[hybrid DFT (HSE06)] near-interface Cu_In in an a-HfO2/a-In2O3 stack, distance from interface 1 into the amorphous In2O3: 3.2 Å (remark: one site in one model; the glass itself may hold the carrier; includes a wider rearrangement of the stack; involves a charge at which the stack's own anions bond to each other): (+4/+3) charge transition level above the a-In2O3 VBM = 0.39 eV, (+3/+2) charge transition level above the a-In2O3 VBM = 0.90 eV, (+2/+1) charge transition level above the a-In2O3 VBM = 1.46 eV, (+2/0) charge transition level above the a-In2O3 VBM = 1.48 eV, (+1/-1) charge transition level above the a-In2O3 VBM = 1.46 eV